First-principles data

We ran PET-OMat-S (machine-learned potential) on FeMnLa$_2$O$_6$ [Fm-3m] and found that its volume per atom is 12.1 A^3/atom. When Bi$_2$ScLaO$_6$ [R3] is calculated with DFT-PBE (remark: doubtful: the cell is unstable against strain in DFT), the single-crystal elastic constant C11 is 113.7 GPa, the single-crystal elastic constant C12 is 90.88 GPa, the single-crystal elastic constant C13 is 37.74 GPa, the single-crystal elastic constant C33 is 87.70 GPa and the single-crystal elastic constant C44 is 21.13 GPa.